First-principles data

formula & space group & case & method & remark & result \\
\hline
AlGeLaO₅ & C2/c, no. 15 & O-site H (3-fold site), site fraction 1/20 & DFT (r2SCAN) & - & a-axis length 6.655 Å; lattice parameter b 8.956 Å; c-axis lattice parameter 6.962 Å; avg. dopant–NN distance (2 neighbors) 1.882 Å; change in average atomic volume 0.844 % \\
D022 Al₃V & - & vanadium-site Ca, site fraction 1/9 & DFT (PBEsol) & - & energy of substitution 1.96 eV \\
BrK₃O & P4/mbm, no. 127 & - & r2SCAN+D3(BJ)-ATM & - & formation energy -1.59 eV/atom \\
Fe₂Ge₇Y₃ & P2/m, no. 10 & Ge-site Sb (site 4 of 4), site fraction 1/14 & mBEEF & doubtful: the average over energy may be far from the value at the Fermi level itself, and can even change the other way & near-Fermi-level density of states (DOS, window half-width ≈ 0.4 eV) 0.557 states/eV per atom \\
ScHfIrPd & F-43m & - & vdW-DF-C09 & - & near-Fermi-level density of states (DOS, window half-width ≈ 0.2 eV) 0.664 states/eV per atom; mean magnitude of the group velocity on the Fermi surface 4.736 10⁵ m/s \\
Ca₅Ge₃ & I4/mcm, no. 140 & Ge-site As (9-fold site), site fraction 1/12 & DFT (LDA) & - & near-Fermi-level density of states (DOS, window half-width ≈ 0.4 eV) 0.372 states/eV per atom \\
GeSY & P4/nmm, no. 129 & - & DFT (PBEsol) & - & formation energy -1.44 eV/atom \\
Co₂IrPt & R-3m, no. 166 & (11-20) slab, film thickness 6.6 Å & SOGGA & - & net magnetization 1.14 μB per atom \\
Al₃CuNiPt₃ & R3, no. 146 & Ni-site Pd, site fraction 1/4 & optB86b-vdW & - & near-Fermi-level density of states (DOS, window half-width ≈ 0.4 eV) 0.410 states/eV per atom \\
GeSiN2O & Pmm2 & neutral Ge vacancy, 40-atom cell, from the pure elements & MACE-MPA-0 (machine-learned potential) & - & energy of formation 8.84 eV \\
Hf₅SSe₈Te & Cm, no. 8 & atomically thin sheet, 2 layers thick & r2SCAN+rVV10 & - & computed smallest valence-to-conduction band gap at the same k-point 1.296 eV \\
Cu₄RuY₅ & P4/mmm, no. 123 & (110) slab, film thickness 4.8 Å & hybrid DFT (HSE06) & doubtful: it includes the strain energy of another functional's geometry & surface energy γ 1.13 J/m^2 \\